Calculated properties

Calculations on the reaction O-[C4H12NSi]* + HfCl4 → O-HfCl3* + [C4H12NSi]Cl at a full inhibitor layer of bis(dimethylamino)dimethylsilane (bound by SiMe2(NMe2)2 + H* → SiC4H12N* + C2H7N; 1.7 per nm²) on amorphous HfO2 film surface with an areal OH density of 6.7/nm² (1.19 nm² cell) with ωB97M-V//r²SCAN+rVV10 (remark: not checked against measurements; an unconfirmed saddle; one patch of a glass that a learned potential made) yield a ΔE‡ relative to the separated reactants of 0.76 eV and an activation barrier relative to the adsorbed state of 3.28 eV.

With rev-vdW-DF2//r²SCAN+rVV10, we obtain for the reaction Ru(cymene)(chd) → C16H21Ru* + H* (by C-H scission; Ru(cymene)(chd) = (1,3-cyclohexadiene)(p-cymene)ruthenium) at a full inhibitor layer of acetylacetone (enol) (bound by Hacac → C5H7O2* + ½ H2; 2.5 per nm²), less one molecule per cell, on bare Ru(0001) slab (1.57 nm² cell) (remark: not checked against measurements; the top may be a constrained point on the way into the layer) a ΔE‡ relative to the separated reactants of 0.16 eV, an activation barrier relative to the adsorbed state of 1.04 eV and an inhibitor-induced shift in transition-state energy (inhibited minus uninhibited surface, each at its best site) of 1.99 eV.

With r²SCAN on r²SCAN+rVV10 geometries, we obtain for the reaction Si-N + NH3 → Si-NH2 + H-N of one molecule with one Si-N bond in Si3N4 in the amorphous state (at one 1.8 Å bond picked for a low transition state, with the attacked Si bonded to 4 N, and the leaving N to 3 Si at angles of 114° and 115° to the bond) (remark: barely checked against measurements; a learned potential made the glass; other bonds change too; probably about 0.2 eV too low, to judge by coupled cluster on molecules; the attacked bond doesn't fully break) a ΔE‡ (relative to the separated gas molecule and glass) of 1.26 eV.

With r²SCAN+rVV10, we obtain for the reaction HfCp(NMe2)3 → Hf(C5H5)(NMe2)2* + NMe2* (HfCp(NMe2)3 = (cyclopentadienyl)tris(dimethylamido)hafnium) at a full inhibitor layer of butanal (bound by butanal → C4H7O* + ½ H2; 4.0 per nm²) on bare W(110) slab (1.48 nm² cell) (remark: not checked against measurements; from a constrained structure, not a true saddle; the inhibitors move aside, over an unknown barrier) a ΔE‡ relative to the separated reactants of 3.06 eV, an activation barrier relative to the adsorbed state of 3.76 eV and an inhibitor-induced shift in transition-state energy (inhibited minus uninhibited surface, each at its best site) of 6.03 eV.

Calculations on the reaction O-[C3H9Si]* + Mo(MeCp)(CO)2(NO) → O-Mo(CO)2(NO)* + [C3H9Si]MeCp (Mo(MeCp)(CO)2(NO) = dicarbonyl(methylcyclopentadienyl)(nitrosyl)molybdenum) at a full inhibitor layer of (dimethylamino)trimethylsilane (bound by SiMe3(NMe2) + H* → SiC3H9* + C2H7N; 2.7 per nm²), less one molecule per cell, on amorphous Al2O3 with 7.2 OH per nm² (1.11 nm² cell) with optB88-vdW//r²SCAN+rVV10 (remark: not checked against measurements; one patch of a glass that a learned potential made; the slab has a lower form) yield a ΔE‡ relative to the separated reactants of 2.08 eV, an activation barrier relative to the adsorbed state of 3.11 eV, an E(adsorbed products) − E(separated reactants) of 1.12 eV and an E(separated products) − E(separated reactants) of 1.73 eV.

With ωB97M-V//r²SCAN+rVV10 with a CCSD(T) cluster correction, we obtain for the reaction OMe* + SiMe3(NMe2) → NMe2* + SiMe3(OMe) (SiMe3(NMe2) = (dimethylamino)trimethylsilane) on α-cristobalite SiO2(101) with a surface OCH3 density of 4.9 nm⁻² (1.63 nm² cell) (remark: r2SCAN+rVV10 missed its lab check on barriers) a ΔE‡ relative to the separated reactants of 1.19 eV.